## PtNi₇Ge₇Si [Cm], biaxially strained by +1.6% in the (001) plane
r2SCAN meta-GGA results
remark: doubtful
energy relative to the unstrained structure: 4.005 meV per atom

## FeCo₃ [Pmm2], biaxially strained by -2% in the (010) plane
EAM (force field) results
energy relative to the unstrained structure: 9.953 meV per atom
avg. in-plane stress (+ = tension): -7.716 GPa

## HfPtS₄ [P2/m], biaxially strained by -2.4% in the (100) plane
SevenNet-0+D3(BJ) (machine-learned potential) results
energy relative to the unstrained structure: 8.491 meV per atom
avg. in-plane stress (+ = tension): -3.011 GPa

## Se₃Cl₂ [P2₁/c], -1.2% uniaxial deformation along [100]
r2SCAN+D3(BJ) results
energy relative to the unstrained structure: 0.395 meV per atom
longitudinal stress in uniaxial tension (+) or compression (−): -0.303 GPa

## C40 CrSi2 [P6222], +3% uniaxial strain along [0001]
GGA-PBEsol results
energy relative to the unstrained structure: 11.54 meV per atom
longitudinal stress in uniaxial tension (+) or compression (−): 10.37 GPa

## hexagonal-diamond Ge [P63/mmc], -0.75% uniaxial strain along [11-20]
Tersoff (force field) results
energy relative to the unstrained structure: 0.587 meV per atom
longitudinal stress in uniaxial tension (+) or compression (−): -1.093 GPa

## TiO2(B) [C2/m], +3.6% uniaxial strain along [001], other dimensions held
CHGNet 0.3.0 (machine-learned potential) results
energy relative to the unstrained structure: 10.45 meV per atom
longitudinal stress in uniaxial tension (+) or compression (−): 6.817 GPa

## Al₂PAs [R3m], uniaxial strain ∥ [0001]: +3%, transverse dimensions constant
r2SCAN meta-GGA results
energy relative to the unstrained structure: 9.634 meV per atom
longitudinal stress in uniaxial tension (+) or compression (−): 4.726 GPa

## trigonal Te [P3121], +1% biaxial strain in the (0001) plane
PBE+D3+SOC results
energy relative to the unstrained structure: 1.029 meV per atom
avg. in-plane stress (+ = tension): 0.465 GPa

## beta-Si₃N₄, +1% uniaxial deformation along [0001]
GGA-PBEsol results
energy relative to the unstrained structure: 1.516 meV per atom
longitudinal stress in uniaxial tension (+) or compression (−): 4.785 GPa

## Cu₃CSe [Pmmm], uniaxial strain ∥ [100]: +1.5%, transverse dimensions constant
SevenNet-l3i5 (machine-learned potential) results
energy relative to the unstrained structure: 1.332 meV per atom
longitudinal stress in uniaxial tension (+) or compression (−): 1.972 GPa

## In₄Al₂P₃Sb₃ [Cm], biaxially strained by -1.5% in the (001) plane
GGA-PBEsol results
energy relative to the unstrained structure: 4.462 meV per atom
avg. in-plane stress (+ = tension): -1.729 GPa

## HfSSe [P3m1], +4.5% uniaxial strain along [0001]
DFT-LDA results
energy relative to the unstrained structure: 4.176 meV per atom
longitudinal stress in uniaxial tension (+) or compression (−): 1.364 GPa

## TiTaSi₂ [P6̄m2], shear strain of +3.38% between the [112̄0] and [0001] directions
PET-OMAD-S (machine-learned potential) results
energy relative to the unstrained structure: 8.104 meV per atom
σ_shear: 5.074 GPa

## Ti₃NbCo₁₂ [Cmmm], biaxially strained by -0.75% in the (010) plane
PET-OMat-S (machine-learned potential) results
energy relative to the unstrained structure: 1.585 meV per atom
avg. in-plane stress (+ = tension): -2.947 GPa

## FeO [Fm-3m], +1.6% biaxial strain in the (111) plane
MACE-MPA-0 (machine-learned potential) results
energy relative to the unstrained structure: 4.709 meV per atom
avg. in-plane stress (+ = tension): 4.370 GPa